Task: estimate the DFT-r2SCAN result for ordered AlP0.8As0.2 (space group Imm2).
Answer: lowest optical phonon frequency at Γ (imaginary shown as negative) 96.33 cm^-1, orientation-averaged phonon thermal conductivity at 300 K 49.68 W/m-K and isotopically pure lattice thermal conductivity κ_pure at 300 K, averaged over x, y and z 49.68 W/m-K

Q: What does DFT-r2SCAN give for La8AgAuAl2 (space group I4/mmm)?
A: The lowest optical phonon frequency at Γ (imaginary shown as negative) is 39.01 cm^-1.

Q: What does DFT-r2SCAN give for zircon-type lutetium vanadate (ε_[110] = -1%, uniaxial)?
A: The lowest optical phonon frequency at Γ (imaginary shown as negative) is 94.11 cm^-1, the direction-averaged optical dielectric constant is 4.149 and the n∞ (orientational average) is 2.037.

Q: What does DFT-HSE06 give for Ba2SrHf2O7 (space group I4/mmm)?
A: The lowest optical phonon frequency at Γ (imaginary shown as negative) is 23.17 cm^-1.

Task: estimate the SevenNet-0 (machine-learned potential) result for LaMnGa (space group P4/nmm) (remark: not the ground state).
Answer: lowest optical phonon frequency at Γ (imaginary shown as negative) 49.93 cm^-1

Task: estimate the DFT-PBEsol result for Ag2SnF6 (space group P-31m).
Answer: lowest optical phonon frequency at Γ (imaginary shown as negative) 28.06 cm^-1

Task: estimate the DFT-r2SCAN result for Y3Ru2In (space group P4/mmm) (+2% (110) biaxial strain).
Answer: lowest optical phonon frequency at Γ (imaginary shown as negative) 58.67 cm^-1

Task: estimate the PET-OMAD-S (machine-learned potential) result for ordered CdS0.2Se0.4Te0.4 (space group I4mm).
Answer: lowest optical phonon frequency at Γ (imaginary shown as negative) -37.26 cm^-1

Task: estimate the PET-OMAD-S+D3(BJ) (machine-learned potential) result for TiSe2Cl2 (space group P-1).
Answer: lowest optical phonon frequency at Γ (imaginary shown as negative) 67.71 cm^-1

Task: estimate the r²SCAN+D4 result for dipotassium selenide (space group Pnma).
Answer: lowest optical phonon frequency at Γ (imaginary shown as negative) 35.72 cm^-1, direction-averaged optical dielectric constant 3.413 and n∞ (orientational average) 1.847

Q: What does DFT-HSE06 give for CaScLi2Ga2 (space group P-3m1) (+4.5% (0001) biaxial strain)?
A: The lowest optical phonon frequency at Γ (imaginary shown as negative) is 59.03 cm^-1.

Task: estimate the DFT-PBEsol result for ordered In0.5Al0.5P (space group P-4m2) (+2% (001) biaxial strain).
Answer: lowest optical phonon frequency at Γ (imaginary shown as negative) 99.51 cm^-1, orientation-averaged phonon thermal conductivity at 300 K 33.48 W/m-K, κL perpendicular to c at 300 K 37.65 W/m-K, κL along the c axis at 300 K 25.15 W/m-K and isotopically pure lattice thermal conductivity κ_pure at 300 K, averaged over x, y and z 33.56 W/m-K

Q: What does SevenNet-l3i5 (machine-learned potential) give for KAg2PO3S (space group Cm)?
A: The lowest optical phonon frequency at Γ (imaginary shown as negative) is 15.25 cm^-1.

Q: What does DFT-r2SCAN give for stannite Cu2ZnSiTe4 (space group I-42m)?
A: The lowest optical phonon frequency at Γ (imaginary shown as negative) is 56.93 cm^-1, the orientation-averaged phonon thermal conductivity at 300 K is 8.977 W/m-K, the κL perpendicular to c at 300 K is 9.460 W/m-K, the κL along the c axis at 300 K is 8.012 W/m-K and the isotopically pure lattice thermal conductivity κ_pure at 300 K, averaged over x, y and z is 9.241 W/m-K.

Task: estimate the DFT-r2SCAN result for Ta4WV (space group P4/mmm).
Answer: lowest optical phonon frequency at Γ (imaginary shown as negative) 48.32 cm^-1

Task: estimate the DFT-r2SCAN result for MgSnSeO6 (space group P312).
Answer: lowest optical phonon frequency at Γ (imaginary shown as negative) 121.7 cm^-1, direction-averaged optical dielectric constant 3.598, n∞ (orientational average) 1.897 and birefringence n∥ − n⊥ relative to the optic axis -0.197

Q: What does DFT-r2SCAN give for Hf2TiPt9 (space group P-3m1) (ε_biax = -2.25% in the (0001) plane, all other strains zero)?
A: The lowest optical phonon frequency at Γ (imaginary shown as negative) is 75.08 cm^-1.

Task: estimate the DFT-r2SCAN result for Au2MgZn (space group P4/mmm) (on the lattice of Au2AgZn).
Answer: lowest optical phonon frequency at Γ (imaginary shown as negative) 53.54 cm^-1

Q: What does DFT-HSE06 give for B2 PdIn (ε_[110] = +0.8%, uniaxial)?
A: The lowest optical phonon frequency at Γ (imaginary shown as negative) is 134.3 cm^-1.

Q: What does HSE06+D3(BJ) give for GeBiTe2Se (space group C2) (ε_biax = +1% in the (001) plane, all other strains zero)?
A: The lowest optical phonon frequency at Γ (imaginary shown as negative) is 22.13 cm^-1.

Q: What does MACE-MPA-0 (machine-learned potential) give for ordered ZnS0.5Se0.5 (space group I-42d) (-0.5% (110) biaxial strain)?
A: The lowest optical phonon frequency at Γ (imaginary shown as negative) is 74.27 cm^-1.

Q: What does DFT-HSE06 give for BeZn3Se3Te (space group Pmm2)?
A: The lowest optical phonon frequency at Γ (imaginary shown as negative) is 52.90 cm^-1.

Task: estimate the DFT-HSE06 result for ordered Hf1.5Ti0.5Pb (space group Fmm2).
Answer: lowest optical phonon frequency at Γ (imaginary shown as negative) -54.47 cm^-1

Q: What does DFT-r2SCAN give for TaNbCuAl3 (space group R3m) (-1% uniaxial strain along [1-100])?
A: The lowest optical phonon frequency at Γ (imaginary shown as negative) is 128.5 cm^-1.

Task: estimate the BEEF-vdW result for Nb2MoZn (space group P4/mmm) (ε_[110] = -2.25%, uniaxial).
Answer: lowest optical phonon frequency at Γ (imaginary shown as negative) 129.1 cm^-1

Q: What does PET-OMat-S (machine-learned potential) give for L12 Pt3Sn (+1% (001) biaxial strain)?
A: The lowest optical phonon frequency at Γ (imaginary shown as negative) is 74.04 cm^-1.

Q: What does DFT-PBEsol give for A15 V3Pt (+0.8% (001) biaxial strain)?
A: The lowest optical phonon frequency at Γ (imaginary shown as negative) is 89.74 cm^-1.

Q: What does HISS give for Zr2AgSi (space group P4/mmm)?
A: The lowest optical phonon frequency at Γ (imaginary shown as negative) is 92.13 cm^-1.

Q: What does DFT-r2SCAN give for ordered Cs0.25K0.75H (space group I4/mmm) (ε_biax = +2.4% in the (001) plane, all other strains zero)?
A: The lowest optical phonon frequency at Γ (imaginary shown as negative) is 56.60 cm^-1, the direction-averaged optical dielectric constant is 2.633, the n∞ (orientational average) is 1.623 and the birefringence n∥ − n⊥ relative to the optic axis is -0.009.

Q: What does DFT-r2SCAN give for CsMg2GaSe4 (space group I-42m)?
A: The lowest optical phonon frequency at Γ (imaginary shown as negative) is 48.01 cm^-1, the direction-averaged optical dielectric constant is 4.932 and the n∞ (orientational average) is 2.221.

Q: What does HSE12 give for La2NiN2 (space group I4/mmm)?
A: The lowest optical phonon frequency at Γ (imaginary shown as negative) is 107.0 cm^-1.

Q: What does DFT-r2SCAN give for In2Ga3AsBi4 (space group R3m)?
A: The lowest optical phonon frequency at Γ (imaginary shown as negative) is 22.15 cm^-1.